bare (0001) face of ruthenium, inhibitor layer of benzoic acid (bound by PhCOOH → C7H5O2* + ½ H2), 1.57 nm² periodic slab, molecular surface concentration 0.6 nm⁻² by r2SCAN+rVV10 -> work function 4.69 eV
WO3 in P21/c, ruthenium atom occupying a tungsten lattice site by HSE06 -> nearest-neighbour distance dNN of Ru (neighbour: O), charge -4 1.93 Å, off-center displacement of Ru (charge state -4) 0.20 Å
SiH2Cl2 + HN(CH3)2 → SiH2ClN(CH3)2 + HCl (gas-phase protonolysis) by ωB97X-D3(BJ) -> ΔS of reaction at 1 bar and 298 K -18.4 J/(mol K), ΔZPVE from reactants to products -11.3 kJ mol⁻¹
amorphous In-Ga oxide (In:Ga = 3:1), Ga atom (with a share of the trapped electrons; neighbours O at 1.88, 1.90 and 1.93 Å; nearest metal In at 2.69 Å; 1.7 Å from the defect) at an O vacancy holding one H (charge -1; as H on metal; the missing O was bonded to 1 In and 2 Ga; nearest metals Ga at 1.7 Å, Ga at 1.9 Å, In at 2.0 Å, In at 3.2 Å and Ga at 3.2 Å) by r²SCAN (remark: such values missed their lab check; a learned potential made the glass; it may ionize in a larger cell; metals trap two of the electrons, and in HSE06 such forms are almost never as stable as charge +1) -> ⁷¹Ga quadrupole coupling C_Q (eQV_zz/h) -20.7 MHz, EFG asymmetry parameter η 0.44
amorphous Si3N4 with 4.3 F and 4.3 NH per nm², band of the bend of NH bonded to two Si (mixed with the antisymmetric Si-N stretch of NH bonded to two Si; the higher in wavenumber of 2 such; 4 modes per cell), in-plane cell area of 1.2 nm² by rev-vdW-DF2 (remark: such values missed their lab check in r2SCAN+rVV10; one small patch, and a learned potential made the glass) -> harmonic band position averaged over modes with intensities as weights 1086 cm^-1
NaCl-type YS, grain-boundary-free, perfectly rough surfaces (p = 0), orientationally averaged by PBEsol + a Boltzmann size-effect model (remark: not checked against measurements; its bulk resistivity comes from a calculation that missed its lab check) -> thin-film resistivity at 295 K and 5 nm thickness 28.0 uOhm cm, thin-film resistivity at 295 K and 10 nm thickness 23.0 uOhm cm, thin-film resistivity at 295 K and 20 nm thickness 20.5 uOhm cm, thin-film resistivity at 295 K and 50 nm thickness 19.2 uOhm cm
a-InGaZnO (In:Ga:Zn = 2:1:2), O atom (bonded to 2 In and 1 Zn; 2.49 Å from the defect) at interstitial H (charge -1; as H on metal; nearest metals Zn at 1.6 Å, In at 2.1 Å, Zn at 2.5 Å, Ga at 2.5 Å and Zn at 3.2 Å) by r²SCAN (remark: not checked against measurements; a learned potential made the glass; usually not the lowest form at this charge; includes a lasting rearrangement of the glass; without the cell's charged background, about 0.2 eV higher per unit of positive charge; with the core hole its sign may differ) -> initial-state chemical shift of the O 1s binding energy from its mean in the defect-free film -0.39 eV, O 1s binding energy shift without final-state effects, relative to the same atom in the absence of the defect -0.39 eV
wurtzite AlN with Zn on 8.33% of the cation sites and Sn on 8.33% of the cation sites, stress-free, one quasi-random Al40Zn4Sn4N48 cell, single domain by r2SCAN+rVV10 (remark: this method missed its lab check) -> d33 5.9 pm/V, d31 -2.5 pm/V, d15 -3.4 pm/V, clamped-film piezoelectric coefficient d33,f along c 4.42 pm/V